Within PBEsol, LiNbFeGa [F-43m] is found to have a net magnetic moment μ of 0.22 μB per atom.
Within r2SCAN+rVV10, GeSSe [I212121] is found to have a net magnetic moment μ of 0.00 μB per atom.
OSe [Ama2] was studied in r2SCAN+rVV10, where its net magnetic moment μ equals 0.00 μB per atom.
InO4Ru [Pnc2] was studied in r2SCAN, where its net magnetic moment μ equals 0.00 μB per atom.
tetragonal Cr2FeO4 was studied in r2SCAN+U+rVV10, where its net magnetic moment μ equals 0.29 μB per atom. Experimentally, Cr2FeO4 (spinel, Fd-3m) has a saturation moment per atom of 0.12 μB.
Within r2SCAN, Be3Se4Zn [P-43m] is found to have a net magnetic moment μ of 0.00 μB per atom.
H7LuMgTi [C2221] was studied in r2SCAN+rVV10, where its net magnetic moment μ equals 0.00 μB per atom.
Within r2SCANh, anti-bixbyite Mg3Sb2 is found to have a net magnetic moment μ of 0.00 μB per atom.
Within r2SCAN+rVV10, Bi2FeTe5 [I4/mmm] is found to have a net magnetic moment μ of 0.00 μB per atom.
Cu20Fe2O13 [R-3m] was studied in r2SCAN+U, where its net magnetic moment μ equals 0.00 μB per atom.
FeN [P63/mmc] was studied in r2SCAN, where its net magnetic moment μ equals 0.00 μB per atom.
Within r2SCAN+rVV10, Ge2S6Si [Ccce] is found to have a net magnetic moment μ of 0.00 μB per atom.
Within r2SCAN+rVV10, CoLa2S5Ti [Pnma] is found to have a net magnetic moment μ of 0.00 μB per atom.
Within r2SCAN, B5W4Zr [Cmcm] is found to have a net magnetic moment μ of 0.00 μB per atom.
BiCl8Ta [Pnma] was studied in rev-vdW-DF2, where its net magnetic moment μ equals 0.00 μB per atom.
La2Fe2GaGe2Si [P1] was studied in r2SCAN, where its net magnetic moment μ equals 0.66 μB per atom.
Within r2SCAN, Ag2Hf [I4/mmm] (remark: the magnetic order is undecided) is found to have a net magnetic moment μ of 0.12 μB per atom.
Dy2MgS4 [C2/m] was studied in r2SCAN (remark: 4f moments left out), where its net magnetic moment μ equals 0.00 μB per atom.
Within r2SCAN+U, Cu2NiO5Zn [Pna21] is found to have a net magnetic moment μ of 0.00 μB per atom.
Within r2SCAN+rVV10, LaVS4 [P1] (remark: the magnetic order is undecided) is found to have a net magnetic moment μ of 0.03 μB per atom.
BaKN12Sr4Ti4V2 [P4mm] was studied in r2SCAN, where its net magnetic moment μ equals 0.00 μB per atom.
Be3O4Sr [P-62c] was studied in r2SCAN, where its net magnetic moment μ equals 0.00 μB per atom.
Within r2SCAN, Cr6Ge3Sb2SiTi6 [P31m] is found to have a net magnetic moment μ of 0.60 μB per atom.
Within r2SCAN, Lu2Mn3Ru [P63/mmc] is found to have a net magnetic moment μ of 0.00 μB per atom.